DFT results

## Y2CaBaTe5 (Cmcm)
r²SCAN+rVV10 results
volume: 35 Å³/atom